DFT results

Crystal  System  Functional  Remark  Bulk energy difference ΔE, parent phase minus monoclinic (P21/c) phase [meV per cation]
a free-standing (001) film of 6 cation layers cut from polar orthorhombic (Pca21) HfO2  polar axis c, in-plane lattice relaxed, with areas as cut, bare, faces named by its polarization as cut  r²SCAN on r²SCAN+rVV10 geometries  not checked against measurements  61.7
a free-standing (100) film of 8 cation layers cut from tetragonal (P42/nmc) ZrO2  indexed on a 3.6 × 3.6 × 5.2 Å cell, 2×1 cell, bare  r²SCAN on r²SCAN+rVV10 geometries  not checked against measurements  79.8